Computed values

## gas-phase reaction IrH(PF3)4 + NH3 → Ir(NH2)(PF3)4 + H2
ωB97M(2)//PBE0-D3(BJ) results
remark: not checked against measurements; a species has a lower, rearranged form
reaction enthalpy ΔH<sub>r</sub> at T = 298 K: 125.5 kJ mol⁻¹

## atomic Cl adsorbed on bare Si0.5Ge0.5(100), with buckled dimers (p(2×2)), adsorbate loading of 0.82 per nm²
HSE06-D3//r2SCAN+rVV10 results
remark: the same calculation in r2SCAN+rVV10 missed its lab check; one random arrangement of the alloy
E<sub>slab</sub>+ads − E<sub>slab</sub> − E<sub>ads</sub>,free: -3.85 eV
adsorption energy with respect to 1/2 Cl<sub>2</sub>(g): -2.54 eV